Calculated properties

Crystal, Space group, System, Method, Remark, Result
InMe3 adsorbed on a free monolayer of MoSe2, -, "undissociated, 0.66 molecules/nm²", rev-vdW-DF2//r2SCAN+rVV10, not checked against measurements, "E_slab+ads − E_slab − E_ads,free -0.51 eV"
β-Si3N4, -, "vanadium atom occupying a Si lattice site, charge 0, spin 1/2, about Cs symmetry, nucleus: Si with 4 N at 1.72 to 1.73 Å, 3.08 Å from the atom with the most spin", PBEsol on HSE06 geometries, the isotropic part lacks core polarization, isotropic part of the ²⁹Si hyperfine tensor -17.7 MHz; ²⁹Si dipolar hyperfine coupling T (A∥ = a_iso + 2T) -1.42 MHz
tetragonal (P42/nmc) ZrO2 co-doped with 3.12 at.% Zn and 3.12 at.% W (cation basis), -, "zero external stress, random alloy modelled by one Zr30ZnWO64 SQS", r²SCAN, the same calculation in r2SCAN+rVV10 missed its lab check, ΔE relative to the polar Pca2_1 phase 11.7 meV per formula unit
baddeleyite-type HfO2, -, "Os atom occupying a Hf lattice site, charge +3, spin 1/2, about C1 symmetry, nucleus: O with 1 Os at 1.83 Å and 2 Hf at 2.27 to 2.28 Å, 1.83 Å from the atom with the most spin", r2SCAN on HSE06 geometries, in a test radical the isotropic part was over 25% off the all-electron value, isotropic ¹⁷O hyperfine constant A_iso -3.27 MHz; uniaxial hyperfine constant b of the oxygen-17 nucleus (A∥ = a + 2b) -11.9 MHz
H diffusion along the Σ3 (112)[1-10] symmetric tilt grain boundary in fcc Cu, -, -, RPBE, the same calculation in r2SCAN missed its lab check, "total activation energy for diffusion along [1-10] 0.16 eV; total activation energy for diffusion along [11-1] 0.37 eV; activation energy in the easiest direction minus the bulk value -0.16 eV; Q_gb,min − Q_bulk + E_seg -0.21 eV"
a free-standing (100) film of 6 cation layers cut from α-PbO2-type (Pbcn) TiO2, -, "indexed on a 4.5 × 5.5 × 4.9 Å cell, with 3 H2O taken up on each face per 27 Å² cell", one-shot HSE06 on r2SCAN+rVV10 orbitals and geometries, not checked against measurements; some molecules are loosely bound and turn easily; sensitive to the arrangement of H; one-shot gaps come out too wide in this compound; the k-mesh can miss a band edge, E_vac − E_CBM averaged over both faces 3.29 eV; calculated band gap E_g (counting any surface states) 4.8 eV
the aqueous cleavage of the In-As bond of In(OH)2(H2O)-AsH2 (a cluster model of InAs) by OH⁻, -, "1 further explicit water, etchant at 1 mol/L, hydrolysis", ωB97M-V/C-PCM//B3LYP-D4, "this method missed its lab check; the metal has fewer neighbors than in many solids, so may react far more easily than its film; the metal may hold too few waters; with so few waters the barrier may be far off; ωB97M-V's barriers on metals are below measured ones", largest free energy barrier at 25 °C measured from the reactants or any preceding minimum 107.9 kJ/mol; decadic logarithm of the Eyring–Polanyi rate per bond in s⁻¹ at 25 °C with etchant at 1 mol dm⁻³ -6.1
alpha-quartz SiO2, P3221, "Hf on Si's site next to interstitial F, net spin 0 μB at charge +1 and 1 μB at charge 0, in a metastable form at charge +1", DD-r2SCAN + one-dimensional multiphonon theory with HSE06 coupling, "the same atoms are lower as another defect; a lower electronic state was found; one vibration describes it poorly; from an extrapolated curve; other routes probably dominate; such values missed their lab check badly, and real capture can be far faster", "direct multiphonon electron capture cross-section at 300 K, charge state +1 2.2e-21 cm²"